K2PbHgF6 [#99]
functional: DFT-HSE06
theoretical band gap: 3.03 eV

Ba3Dy4O9 [#155]
functional: DFT-HSE06
remark: 4f levels left out
theoretical band gap: 4.71 eV

Ca2IrAuC [#123]
functional: DFT-HSE06
theoretical band gap: 0.00 eV

HfFeIr [Imma]
functional: DFT-r2SCAN
theoretical band gap: 0.00 eV

SrPt4P6 [C2/c]
functional: DFT-HSE06
theoretical band gap: 0.79 eV

Rb2Ce2VSe6 [#12]
functional: DFT-HSE06
theoretical band gap: 0.14 eV

Na2Sb5O3(SCN)2F9 [#2]
functional: r²SCAN+rVV10
theoretical band gap: 3.40 eV

La3Cu3Bi4 [I-43d]
functional: DFT-HSE06
theoretical band gap: 0.53 eV

Cs2PCl6 [#225]
functional: DFT-HSE06
theoretical band gap: 0.65 eV

C4H7N3O2S [P2/c]
functional: DFT-HSE06
theoretical band gap: 4.19 eV

vysotskite (PdS) [#84]
functional: DFT-HSE06
theoretical band gap: 0.85 eV
experimental value: band gap 1.6 eV (approximate, n-type)

NaBi2Sb3O11 [#201]
functional: DFT-HSE06
theoretical band gap: 4.23 eV

K2GeO2 [#2]
functional: DFT-HSE06
theoretical band gap: 2.71 eV

HfNi5B2 [#71]
functional: DFT-r2SCAN
theoretical band gap: 0.00 eV

CsPdNpSe3 [#63]
functional: DFT-HSE06
theoretical band gap: 0.00 eV

TlCaMnBr5 [#15]
functional: DFT-HSE06
theoretical band gap: 4.89 eV

LaCu3Se3 [P-31m]
functional: DFT-HSE06
theoretical band gap: 1.84 eV

Li2NiCo(PO4)2 [#11]
functional: r²SCAN+U
theoretical band gap: 3.51 eV

Ti4RuPd [#123]
functional: DFT-r2SCAN
theoretical band gap: 0.00 eV

C12H32Cl2MgN4O6 [#2]
functional: DFT-HSE06
theoretical band gap: 5.90 eV

Sr3CoScO6 [R-3c]
functional: DFT-HSE06
theoretical band gap: 4.60 eV

KCaNiCl6 [#5]
functional: DFT-HSE06
theoretical band gap: 1.59 eV

Y3In2Ga3O12 garnet
functional: DFT-HSE06
theoretical band gap: 4.56 eV
experimental value: Y3In2Ga3O12 (Ia-3d): band gap 4.96 eV (powder, Cr3+-doped phosphor host)

Y2ZnO4 [C2/m]
functional: DFT-HSE06
theoretical band gap: 4.63 eV